Simulation summary

Compound	Case	Method	Mean distance to the nearest neighbour [Å]	Height between the outermost atoms [Å]	Distance from a replaced site to the nearest atom of the rest of the film [Å]
Fe$_2$Ni$_3$	slab model of the (001) surface, film thickness ~13 Å, {110}-oriented with respect to the parent cubic axes, Pd in place of the outermost Ni	PBE	2.490	11.67	2.610